compound & symmetry & theory & K$_0$ [GPa] \\
\hline
Ca$_2$ZnO$_3$ & #71 & MACE-MPA-0 (machine-learned potential) & 117 \\
Ba3Au2Cd2As4 & P-3m1 & GGA-PBEsol & 56 \\
CaCo$_2$GeP & #107 & GGA-PBEsol & 117 \\
TiRh$_4$ & #139 & GGA-PBEsol & 254 \\
SrLa$_2$ZrO$_6$ & #148 & GGA-PBEsol & 95 \\
Sn$_7$Ge$_6$Pb$_3$ & #6 & SevenNet-l3i5 (machine-learned potential) & 42 \\
Ba$_3$SiO$_5$ & #215 & GGA-PBEsol & 82 \\
Ti$_2$Mo$_2$S$_5$Te$_3$ & #156 & rVV10 & 42 \\
Ir$_3$Si$_2$Al & #123 & PET-OMAD-S (machine-learned potential) & 242 \\
Zr3IrGa5 & P-62m & GGA-PBEsol & 141 \\
MgCu$_3$B & #221 & vdW-DF3-opt1 & 127 \\
KLaZr2O6 & P4/mmm & SevenNet-0 (machine-learned potential) & 159 \\
Hg$_3$CdSe$_2$Te$_2$ & #25 & GGA-PBEsol & 46 \\
TiRu$_2$Ge & #123 & GAM & 221 \\
Na$_4$GaI$_5$ & #87 & MACE-MPA-0 (machine-learned potential) & 16 \\
CaMn$_2$O$_8$ & #164 & rVV10 & 26 \\